* Ag2VBr6 in C2/c: r2SCAN+U+rVV10 V atomic magnetic moment μ(V) 1.11 μ_B